[r2SCAN meta-GGA] WHg2TlF6 (Immm): density of electronic states g(E) within roughly 0.4 eV on either side of the Fermi level = 0.828 states/eV per atom
[r2SCAN meta-GGA] Zr2Si (dizirconium silicide) (I4/mcm), substitutional Li on the Zr site (Li_Zr), 1 in every 16 substituted: density of electronic states g(E) within roughly 0.4 eV on either side of the Fermi level = 0.629 states/eV per atom
[HSE06 hybrid DFT] Se5 Y6 Zn1 (C2/m), neutral Zn-on-Se antisite defect (Zn_Se) (site 3 of 3), cell size N_atoms = 36: density of electronic states g(E) within roughly 0.4 eV on either side of the Fermi level = 0.306 states/eV per atom
[HSE06 hybrid DFT] ordered Hf1.5Zr1.5CN2 (P3m1), neutral Zr vacancy (V_Zr) (site 1 of 3), cell size N_atoms = 36: density of electronic states g(E) within roughly 0.4 eV on either side of the Fermi level = 0.207 states/eV per atom
[N12] Co1 Fe1 Ga2 Hf2 Ir2 (P-4m2), neutral Fe-on-Co antisite defect (Fe_Co), cell size N_atoms = 32 (remark: doubtful): density of electronic states g(E) within roughly 0.4 eV on either side of the Fermi level = 0.387 states/eV per atom, degree of spin polarisation around EF = 16.71 %, total spin moment ms of the cell = 2.852 μ_B, max. atomic spin moment ms = 0.875 μ_B
[HSE06 hybrid DFT] Ga1 Rh1 Zn2 (P4/mmm): density of electronic states g(E) within roughly 0.4 eV on either side of the Fermi level = 0.310 states/eV per atom
[DFT (PBEsol)] Mg1 Sc4 Zr1 (P4/mmm), substitutional Lu on the Sc site (Lu_Sc) (next to 8 Sc and 4 Zr), 1 in every 16 substituted: density of electronic states g(E) within roughly 0.4 eV on either side of the Fermi level = 1.435 states/eV per atom
[rev-vdW-DF2] Cu1 Ni4 P3 Y2 (P-4m2): density of electronic states g(E) within roughly 0.4 eV on either side of the Fermi level = 0.539 states/eV per atom
[r2SCAN+SOC] Ir4 Mo5 Rh1 (P4/mmm), substitutional W on the Mo site (W_Mo) (site 2 of 3), 20% W-doped: density of electronic states g(E) within roughly 0.4 eV on either side of the Fermi level = 0.559 states/eV per atom
[r2SCAN+SOC] Ge4 Zr5 (P63/mcm), substitutional Ta on the Zr site (Ta_Zr) (7-fold site), 1 in every 20 substituted: density of electronic states g(E) within roughly 0.4 eV on either side of the Fermi level = 0.441 states/eV per atom
[HSE06 hybrid DFT] Ag11 Au1 Sn4 (Pmmm), middle one of the dopant pairs: density of electronic states g(E) within roughly 0.4 eV on either side of the Fermi level = 0.250 states/eV per atom
[DFT (PBEsol)] K3 O9 Ta2 Ti1 (P-3m1), neutral O vacancy (V_O) (next to 2 Ta), cell size N_atoms = 30: density of electronic states g(E) within roughly 0.4 eV on either side of the Fermi level = 0.000 states/eV per atom
[DFT (PBEsol)] Hf1 Si1 W1 (Pnma): density of electronic states g(E) within roughly 0.4 eV on either side of the Fermi level = 0.397 states/eV per atom
[DFT-LDA] Pd1 Sr2 (Pnma), (001)-oriented surface, 14.5 Å thick film: density of electronic states g(E) within roughly 0.4 eV on either side of the Fermi level = 0.509 states/eV per atom
[DFT (PBEsol)] Co2 P2 Y1 (P-3m1): density of electronic states g(E) within roughly 0.4 eV on either side of the Fermi level = 0.660 states/eV per atom
[BEEF-vdW] Zr8RhPd3 (P4/mmm): density of electronic states g(E) within roughly 0.4 eV on either side of the Fermi level = 0.783 states/eV per atom
[r2SCAN+SOC] Ag2 Al4 Mo1 Nb1 (Pmm2), substitutional Au on the Ag site (Au_Ag) (next to 2 Ag, 6 Al, 2 Mo and 2 Nb), 1 in every 8 substituted: density of electronic states g(E) within roughly 0.4 eV on either side of the Fermi level = 0.620 states/eV per atom
[r2SCAN meta-GGA] AgNi5Te8 (I-4m2), neutral Ag-on-Te antisite (next to 4 Ni), 28-atom cell: density of electronic states g(E) within roughly 0.4 eV on either side of the Fermi level = 0.559 states/eV per atom
[SOGGA11] Mo12 Pt1 Si3 (Pmmm): density of electronic states g(E) within roughly 0.4 eV on either side of the Fermi level = 0.533 states/eV per atom
[rev-vdW-DF2] As1 Rh1 Ti1 (P31m), substitutional W on the Ti site (W_Ti), 1 in every 9 substituted: density of electronic states g(E) within roughly 0.4 eV on either side of the Fermi level = 0.631 states/eV per atom
[r2SCAN+SOC] Ge1 Pd9 Zr2 (P4/mmm), neutral Ge-on-Pd antisite defect (Ge_Pd) (site 2 of 4), cell size N_atoms = 24: density of electronic states g(E) within roughly 0.4 eV on either side of the Fermi level = 0.486 states/eV per atom
[N12] Ca2RhIn8 (P4/mmm): density of electronic states g(E) within roughly 0.4 eV on either side of the Fermi level = 0.423 states/eV per atom
[PBEsol+SOC] Ga1 Pt1 U1 (P-62m), substitutional Si on the Ga site (Si_Ga), 16.7% Si-doped: density of electronic states g(E) within roughly 0.4 eV on either side of the Fermi level = 1.706 states/eV per atom, total spin moment ms of the cell = 10.58 μ_B, max. atomic spin moment ms = 1.660 μ_B, maximum magnitude of the site-projected orbital moment = 1.856 μ_B
[BEEF-vdW] Al4 Co1 Cu2 (C2/m), substitutional Ag on the Cu site (Ag_Cu), 1 in every 10 substituted: density of electronic states g(E) within roughly 0.4 eV on either side of the Fermi level = 0.539 states/eV per atom
[HSE06 hybrid DFT] Ag1 Au12 In3 (Amm2), neutral In-on-Au antisite defect (In_Au) (site 2 of 6), cell size N_atoms = 32: density of electronic states g(E) within roughly 0.4 eV on either side of the Fermi level = 0.249 states/eV per atom
[HSE06 hybrid DFT] ordered Sn0.6Si0.4 (Cm), substitutional Ge on the Si site (Ge_Si) (next to 1 Si and 3 Sn), 1 in every 12 substituted: density of electronic states g(E) within roughly 0.4 eV on either side of the Fermi level = 0.047 states/eV per atom
[r2SCAN meta-GGA] Ba1 Cu2 Ga5 (C2/m): density of electronic states g(E) within roughly 0.4 eV on either side of the Fermi level = 0.293 states/eV per atom
[r2SCAN meta-GGA] Ag1 Cu1 In4 (Cccm), substitutional Li on the Cu site (Li_Cu), 1 in every 6 substituted: density of electronic states g(E) within roughly 0.4 eV on either side of the Fermi level = 0.348 states/eV per atom
[r2SCAN meta-GGA] Hf3Rh4In (R-3m), neutral Hf vacancy (8-fold site), 32-atom cell: density of electronic states g(E) within roughly 0.4 eV on either side of the Fermi level = 0.650 states/eV per atom
[r2SCAN meta-GGA] ordered Sn2CdTe1.5S1.5 (Amm2): density of electronic states g(E) within roughly 0.4 eV on either side of the Fermi level = 0.134 states/eV per atom
[rVV10] Mo1 Nb2 S8 Ta1 (P-6m2), substitutional Sb on the Ta site (Sb_Ta), 1 in every 4 substituted: density of electronic states g(E) within roughly 0.4 eV on either side of the Fermi level = 0.474 states/eV per atom, degree of spin polarisation around EF = -4.45 %, max. atomic spin moment ms = 0.207 μ_B
[DFT-LDA] face-centered cubic elemental rhodium, vanadium on a lattice site, 12.5% V-doped: density of electronic states g(E) within roughly 0.4 eV on either side of the Fermi level = 1.028 states/eV per atom